Calculated properties

reaction MoCl5(OH)(g) + e⁻ → MoCl4(OH)⁺(g) + Cl⁻(g) + e⁻; CCSD(T)//ωB97X-D3(BJ) (remark: not checked against measurements; some of this molecule's thresholds have a large triples correction); thermochemical threshold energy at 0 K: 6.73 eV
zinc-doped ZrO2 in the polar Pca2_1 phase, Zn on 3.12% of cation sites with compensating V_O on 1.56% of O sites, (001) film at +2% biaxial strain, one quasi-random Zr31ZnO63 cell, uniform polarization reversal with oxygen crossing the cation planes, through Pbcm; r2SCAN+rVV10 (remark: this method missed its lab check; real films switch at far lower fields); intrinsic coercive field from the path's steepest slope (forward): 13.1 MV/cm; intrinsic coercive field from the path's steepest slope (backward): 13.1 MV/cm